Hf<sub>0.5</sub>Zr<sub>0.5</sub>O<sub>2</sub> (polar orthorhombic Pca2₁) doped with La on 6.25% of the cation sublattice and charge-balanced by vacancies on 1.56% of O sites, (001) film, 0% biaxial strain, Hf<sub>15</sub>Zr<sub>15</sub>La<sub>2</sub>O<sub>63</sub> SQS cell, single domain, axis 1 = long axis, axis 3 ∥ P (fluorite reference)
functional: PBEsol
remark: not checked against measurements
elastic stiffness coefficient c44 (Voigt notation): 81 GPa
elastic stiffness coefficient c55 (Voigt notation): 76 GPa
elastic stiffness coefficient c66 (Voigt notation): 108 GPa

Hf<sub>0.5</sub>Zr<sub>0.5</sub>O<sub>2</sub> (polar orthorhombic Pca2₁) doped with Zn on 3.12% of the cation sublattice and charge-balanced by vacancies on 1.56% of O sites, (001) film, 0% biaxial strain, Zr<sub>16</sub>Hf<sub>15</sub>ZnO<sub>63</sub> SQS cell, single domain, axis 1 = long axis, axis 3 ∥ P (fluorite reference)
functional: LDA
remark: not checked against measurements
elastic stiffness coefficient c44 (Voigt notation): 83 GPa
elastic stiffness coefficient c55 (Voigt notation): 86 GPa
elastic stiffness coefficient c66 (Voigt notation): 123 GPa

ZrO<sub>2</sub> (polar orthorhombic Pca2₁) doped with Ni on 3.12% of the cation sublattice and charge-balanced by vacancies on 1.56% of O sites, stress-free, one Zr<sub>31</sub>NiO<sub>63</sub> SQS, monodomain, 1 = long axis, 3 = polarization direction with fluorite as the nonpolar reference
functional: HSE06
remark: not checked against measurements
elastic stiffness coefficient c44 (Voigt notation): 83 GPa
elastic stiffness coefficient c55 (Voigt notation): 74 GPa
elastic stiffness coefficient c66 (Voigt notation): 110 GPa

Hf<sub>0.5</sub>Zr<sub>0.5</sub>O<sub>2</sub> (polar orthorhombic Pca2₁) doped with Cr on 12.5% of the cation sublattice and charge-balanced by vacancies on 3.12% of O sites, stress-free, one Hf<sub>14</sub>Zr<sub>14</sub>Cr<sub>4</sub>O<sub>62</sub> SQS, monodomain, 1 = long axis, 3 = polarization direction with fluorite as the nonpolar reference
functional: HSE06
remark: not checked against measurements
elastic stiffness coefficient c44 (Voigt notation): 84 GPa
elastic stiffness coefficient c55 (Voigt notation): 53 GPa
elastic stiffness coefficient c66 (Voigt notation): 107 GPa

polar orthorhombic (Pca21) Hf0.5Zr0.5O2 with Ba on 3.12% of the cation sites and compensating vacancies on 1.56% of the O sites, (001) film at 0% biaxial strain, one quasi-random Zr16Hf15BaO63 cell, single domain, axis 1 the long one and 3 along the polarization as counted from fluorite
functional: r2SCAN+rVV10
remark: not checked against measurements
elastic stiffness coefficient c44 (Voigt notation): 90 GPa
elastic stiffness coefficient c55 (Voigt notation): 87 GPa
elastic stiffness coefficient c66 (Voigt notation): 120 GPa

HfO<sub>2</sub>:Ti (Pca2₁, Ti on 12.5% of cation sites), (111) film, +2% biaxial strain, Hf<sub>28</sub>Ti<sub>4</sub>O<sub>64</sub> SQS cell, single domain, axis 1 = long axis, axis 3 ∥ P (fluorite reference)
functional: r2SCAN
remark: not checked against measurements
elastic stiffness coefficient c44 (Voigt notation): 82 GPa
elastic stiffness coefficient c55 (Voigt notation): 6 GPa
elastic stiffness coefficient c66 (Voigt notation): 91 GPa

Hf<sub>0.5</sub>Zr<sub>0.5</sub>O<sub>2</sub> (polar orthorhombic Pca2₁) doped with Sr on 3.12% of the cation sublattice and charge-balanced by vacancies on 1.56% of O sites, (111) film, -2% biaxial strain, Zr<sub>16</sub>Hf<sub>15</sub>SrO<sub>63</sub> SQS cell, single domain, axis 1 = long axis, axis 3 ∥ P (fluorite reference)
functional: PBEsol
remark: not checked against measurements
elastic stiffness coefficient c44 (Voigt notation): 85 GPa
elastic stiffness coefficient c55 (Voigt notation): 87 GPa
elastic stiffness coefficient c66 (Voigt notation): 120 GPa

polar orthorhombic (Pca2_1) Hf<sub>0.5</sub>Zr<sub>0.5</sub>O<sub>2</sub>, La on 12.5% of cation sites, Ce on 6.25% of cation sites, compensating O vacancies on 3.12% of O sites, stress-free, one Hf<sub>13</sub>Zr<sub>13</sub>La<sub>4</sub>Ce<sub>2</sub>O<sub>62</sub> SQS, monodomain, 1 = long axis, 3 = polarization direction with fluorite as the nonpolar reference
functional: r2SCAN
remark: not checked against measurements; the polar phase is strongly distorted
elastic stiffness coefficient c44 (Voigt notation): 72 GPa
elastic stiffness coefficient c55 (Voigt notation): 62 GPa
elastic stiffness coefficient c66 (Voigt notation): 81 GPa

polar orthorhombic (Pca21) Hf0.5Zr0.5O2 with Ge on 6.25% of the cation sites, (111) film at +1% biaxial strain, one quasi-random Hf15Zr15Ge2O64 cell, single domain, axis 1 the long one and 3 along the polarization as counted from fluorite
functional: PBEsol
remark: not checked against measurements
elastic stiffness coefficient c44 (Voigt notation): 79 GPa
elastic stiffness coefficient c55 (Voigt notation): 55 GPa
elastic stiffness coefficient c66 (Voigt notation): 98 GPa

HfO<sub>2</sub> (polar orthorhombic Pca2₁) doped with Gd on 12.5% of the cation sublattice and charge-balanced by vacancies on 3.12% of O sites, (001) film, 0% biaxial strain, Hf<sub>28</sub>Gd<sub>4</sub>O<sub>62</sub> SQS cell, single domain, axis 1 = long axis, axis 3 ∥ P (fluorite reference)
functional: r2SCAN+rVV10
remark: not checked against measurements
elastic stiffness coefficient c44 (Voigt notation): 81 GPa
elastic stiffness coefficient c55 (Voigt notation): 62 GPa
elastic stiffness coefficient c66 (Voigt notation): 107 GPa

ZrO<sub>2</sub> (polar orthorhombic Pca2₁) doped with Al on 18.8% of the cation sublattice and charge-balanced by vacancies on 4.69% of O sites, stress-free, one Zr<sub>26</sub>Al<sub>6</sub>O<sub>61</sub> SQS, monodomain, 1 = long axis, 3 = polarization direction with fluorite as the nonpolar reference
functional: PBEsol
remark: not checked against measurements; the polar phase is strongly distorted
elastic stiffness coefficient c44 (Voigt notation): 57 GPa
elastic stiffness coefficient c55 (Voigt notation): 49 GPa
elastic stiffness coefficient c66 (Voigt notation): 77 GPa

Si-doped Pca21 HfO<sub>2</sub>, 6.25% of cation sites, with (010)-layered dopants occupying adjacent cation planes in sequence, no applied stress, Hf<sub>30</sub>Si<sub>2</sub>O<sub>64</sub> model cell, single-domain crystal, axis convention: 1 the longest axis, 3 parallel to P on the fluorite-referenced branch
functional: r2SCAN+rVV10
remark: not checked against measurements; linear only in small strains
elastic stiffness coefficient c44 (Voigt notation): 82 GPa
elastic stiffness coefficient c55 (Voigt notation): 56 GPa
elastic stiffness coefficient c66 (Voigt notation): 102 GPa

ZrO<sub>2</sub> in the polar orthorhombic Pca2_1 phase, stress-free, single domain, axis 1 the long one and 3 along the polarization as counted from fluorite
functional: PBEsol
remark: not checked against measurements
elastic stiffness coefficient c44 (Voigt notation): 82 GPa
elastic stiffness coefficient c55 (Voigt notation): 85 GPa
elastic stiffness coefficient c66 (Voigt notation): 121 GPa

polar o-ZrO<sub>2</sub> (Pca2_1) with a cation sublattice that is 12.5% V and 3.12% vacant, the vacancies compensating the V, stress-free, one Zr<sub>27</sub>V<sub>4</sub>O<sub>64</sub> SQS, monodomain, 1 = long axis, 3 = polarization direction with fluorite as the nonpolar reference
functional: r2SCAN
remark: not checked against measurements
elastic stiffness coefficient c44 (Voigt notation): 64 GPa
elastic stiffness coefficient c55 (Voigt notation): 45 GPa
elastic stiffness coefficient c66 (Voigt notation): 71 GPa

ZrO<sub>2</sub>:(Gd,Nb) in the polar Pca2₁ phase, on 6.25% and 6.25% of cation sites respectively, stress-free, one Zr<sub>28</sub>Gd<sub>2</sub>Nb<sub>2</sub>O<sub>64</sub> SQS, monodomain, 1 = long axis, 3 = polarization direction with fluorite as the nonpolar reference
functional: PBEsol
remark: not checked against measurements
elastic stiffness coefficient c44 (Voigt notation): 78 GPa
elastic stiffness coefficient c55 (Voigt notation): 79 GPa
elastic stiffness coefficient c66 (Voigt notation): 115 GPa

ZrO<sub>2</sub>, polar orthorhombic Pca21 structure, O sublattice 1.56% vacant with no charge compensation, no applied stress, Zr<sub>32</sub>O<sub>63</sub> model cell, single-domain crystal, axis convention: 1 the longest axis, 3 parallel to P on the fluorite-referenced branch
functional: r2SCAN+rVV10
remark: not checked against measurements
elastic stiffness coefficient c44 (Voigt notation): 87 GPa
elastic stiffness coefficient c55 (Voigt notation): 90 GPa
elastic stiffness coefficient c66 (Voigt notation): 127 GPa